Computed values

formula & space group & theory & ΔEf [eV atom⁻¹] & experimental value \\
\hline
Co2Ca3O7 & Cmc21 & r²SCAN & -2.18 & - \\
Ir6Y2B & Fm-3m & r²SCAN & -0.71 & - \\
B27 iron monoboride & - & r²SCAN & -0.25 & formation enthalpy = -71.13 kJ/mol (298 K) \\
CuPdS2 & Pmna & r²SCAN & -0.34 & - \\
ThGeSe & I4/mmm & r²SCAN & -1.45 & - \\
Ta4N5 & I4/m & r²SCAN & -1.27 & - \\
Ag2CuPS4 & I-4 & r²SCAN & -0.29 & - \\
Ru2Bi5O12 & C2/m & r²SCAN & -1.23 & - \\